DFT results

PBEsol on r²SCAN+rVV10 geometries run on metal-ferroelectric-metal stack of (001)-oriented P4mm BaTiO₃ and Pt(001) electrodes at zero bias, 17 cation planes thick, ending in TiO2, fcc Pt strained to fit the film, abrupt single-domain model, with Sn in place of all the outermost cations at its top interface, polarized toward the top interface, reached by spontaneous reversal from the opposite polarity (remark: not checked against measurements) finished: E⊥ in the film (normal to the film plane, negative if opposing P) = 2.9 MV/cm